DFT results

## Ge8Si5C3 (space group Cm), neutral Si vacancy (site 5 of 5), 48-atom cell
HSE06 hybrid DFT results
N(E) within ~0.4 eV of E_F: 0.171 states/eV per atom

## tetragonal GaTa₂ (space group I4/mmm)
r2SCAN meta-GGA results
N(E) within ~0.4 eV of E_F: 0.744 states/eV per atom

## trigonal C₂N₄Ta₃W₃ (space group P3m1), Cl substituting for N (Cl_N) (site 3 of 4), 1 in 16
DFT (PBEsol) results
N(E) within ~0.4 eV of E_F: 0.236 states/eV per atom

## Pt2Ni3Cu5 (space group P-6m2), Au substituting for Pt, 25% Au
DFT (PBEsol) results
N(E) within ~0.4 eV of E_F: 0.998 states/eV per atom
largest single-site spin moment (m_max): 0.223 μ_B

## rhombohedral MgSc₄Se₈Y (space group R3m)
DFT (PBEsol) results
N(E) within ~0.4 eV of E_F: 0.485 states/eV per atom

## orthorhombic AsIn₃Sb₂ (space group Cmc2₁)
DFT (PBEsol) results
N(E) within ~0.4 eV of E_F: 0.346 states/eV per atom

## Hf6C5O (space group C2/m)
r2SCAN-L results
remark: doubtful
N(E) within ~0.4 eV of E_F: 0.204 states/eV per atom

## cubic Co₂Nb (space group Fd3̄m), Ru substituting for Nb (Ru_Nb), 1 in 8
r2SCAN meta-GGA results
remark: doubtful: the cells may be in different spin or electronic states, so their differences needn't come from the stated change
N(E) within ~0.4 eV of E_F: 1.087 states/eV per atom
net spin magnetic moment per cell: 28.67 μ_B

## tetragonal Ag₄Mg₅Zn (space group P4/mmm)
DFT (PBEsol) results
remark: doubtful
N(E) within ~0.4 eV of E_F: 0.273 states/eV per atom

## hexagonal MnNi₆Sb (space group P6̄m2), Pd substituting for Ni (Pd_Ni) (site 2 of 2), 1 in 18
DFT (PBEsol) results
remark: not the ground state
N(E) within ~0.4 eV of E_F: 1.098 states/eV per atom
electron spin polarization in an energy window around E_F: 6.04 %
net spin magnetic moment per cell: 13.73 μ_B
largest single-site spin moment (m_max): 3.429 μ_B

## cubic K₂NbO₆Sn (space group Fm3̄m), neutral Nb-on-Sn antisite (Nb_Sn), 40-atom cell
DFT (PBEsol) results
N(E) within ~0.4 eV of E_F: 0.417 states/eV per atom

## YMo2Si2C (space group P4/mmm), neutral Y vacancy, 48-atom cell
HSE12s results
N(E) within ~0.4 eV of E_F: 0.337 states/eV per atom

## Sc3Zn7Ga2 (space group C2/m)
vdW-DF2 results
N(E) within ~0.4 eV of E_F: 0.661 states/eV per atom

## hexagonal MoTe₈Ti₂W (space group P6̄m2), Ta substituting for W (Ta_W), 1 in 4
DFT-LDA results
N(E) within ~0.4 eV of E_F: 0.531 states/eV per atom

## UReB3 (space group P63/mmc), Sr substituting for U, 1 in 6
r2SCAN+SOC results
N(E) within ~0.4 eV of E_F: 0.514 states/eV per atom

## Pd2Sn (space group Pnma), Li substituting for Sn, 1 in 8
HSE06 hybrid DFT results
N(E) within ~0.4 eV of E_F: 0.236 states/eV per atom